Simulation summary

The (101) surface of SrSc₂In₃ in P4/mmm (film thickness 6.9 Å) was studied in DFT (r2SCAN), where its surface energy γ equals 0.98 J m-2. Within hybrid DFT (HSE06), the point defect Pd_Zr⁰ in Zr₆PtPd in Pm3̄ (cell size N_atoms = 32) is found to have a D(E) averaged from about 0.4 eV below to about 0.4 eV above EF of 0.763 states/eV per atom. Within DFT (r2SCAN), the point defect Laᵢ⁰ in CaLaNi₄Ge₂ in P6̄m2 (cell size N_atoms = 32) is found to have a D(E) averaged from about 0.4 eV below to about 0.4 eV above EF of 0.659 states/eV per atom. Within DFT (r2SCAN), the point defect V_O⁰ (next to 3 Ti) in TiNbO₄ in Pmma (cell size N_atoms = 24) is found to have a D(E) averaged from about 0.4 eV below to about 0.4 eV above EF of 0.323 states/eV per atom, a spin polarization P close to the Fermi level of 69.91 %, a total magnetization of the cell of 3.972 μ_B and a maximum site-projected spin moment of 0.439 μ_B.